Computed values

Calculations on a free-standing (010) film of 6 cation layers cut from polar orthorhombic (Pca21) Hf0.5Zr0.5O2 (polar axis c, Hf and Zr in alternate planes, with 3 H2O taken up on each face per 27 Å² cell) with r2SCAN+rVV10 (remark: not checked against measurements; some molecules are loosely bound and turn easily; sensitive to the arrangement of H) yield a ⟨d_bond⟩ in cation layer 1 from the higher-E_vac face of 2.135 angstrom, a ⟨d_bond⟩ in cation layer 2 from the higher-E_vac face of 2.140 angstrom, a ⟨d_bond⟩ in cation layer 3 from the higher-E_vac face of 2.141 angstrom, a ⟨d_bond⟩ in cation layer 4 from the higher-E_vac face of 2.141 angstrom, a ⟨d_bond⟩ in cation layer 5 from the higher-E_vac face of 2.140 angstrom and a ⟨d_bond⟩ in cation layer 6 from the higher-E_vac face of 2.135 angstrom.
With r2SCAN+rVV10, we obtain for a polar o-phase (Pca21) ZrO2 (001) film with 3 layers of metal ions and vacuum on both sides (polar axis c, bare) (remark: not checked against measurements; it may have no barrier to the lower form; only metastable) an avg. bond length (cation layer no. 1 from the +P surface) of 2.035 angstrom, an avg. bond length (cation layer no. 2 from the +P surface) of 2.116 angstrom and an avg. bond length (cation layer no. 3 from the +P surface) of 2.083 angstrom.
Calculations on a free-standing (111) film of 5 cation layers cut from cubic (fluorite, Fm-3m) CeO2 (at -2% biaxial strain, bare) with r2SCAN+rVV10 (remark: not checked against measurements) yield an average bond length in cation layer 1 from the surface (averaged over both surfaces) of 2.324 angstrom, an average bond length in cation layer 2 from the surface (averaged over both surfaces) of 2.334 angstrom and an average bond length in cation layer 3 from the surface (averaged over both surfaces) of 2.335 angstrom.